Simulation summary

tetragonal LiBe2InTe4 (I-42m) was studied in hybrid DFT (HSE06), where its magnetization M equals 0.00 Bohr magnetons per atom.
trigonal RbZr5N6 (P-3m1) was studied in DFT (r2SCAN), where its magnetization M equals 0.00 Bohr magnetons per atom.
orthorhombic MgZnNBr (Pna2_1) was studied in DFT (r2SCAN), where its magnetization M equals 0.00 Bohr magnetons per atom.
Within r2SCAN+rVV10, tetragonal Be3SiAs2Te2 (I-42d) is found to have a magnetization M of 0.00 Bohr magnetons per atom.